Computed values

We ran GGA-PBEsol on ordered MnAl0.75In0.25 in I4/mmm and found that its energy relative to the composition-weighted average of MnAl and MnIn in their P4/mmm forms is 52.02 meV/atom, its Poisson's ratio (Hill) is 0.254, its polycrystalline longitudinal elastic wave velocity v_l is 6.212 km s⁻¹, its v_t (polycrystal) is 3.568 km s⁻¹ and its Debye temperature from elastic constants is 493.4 K.